DFT results

1. bare GaAs(110), surface Ga atom (bonded to 3 As, and to Cl of the adsorbate; 0.3 Å below the adsorbate-free surface's top heavy atom) beside reacted Si2Cl6 (split into Cl5Si2 (on As) and Cl (on Ga)), coverage 0.74 per nm²: r2SCAN ΔSCF on r2SCAN+rVV10 geometries (remark: its lab check passed, but had no case like this; other products may be lower) Ga 2p3/2 binding energy shift relative to the substrate peak 0.16 eV, Ga 2p3/2 initial-state shift vs. the substrate line -0.19 eV, final-state component of the Ga 2p3/2 CLS (referenced to the substrate line) 0.35 eV